Simulation summary

[r2SCAN] WMoRuIr [Pmmm]: mean atomic volume = 14.7 Å^3/atom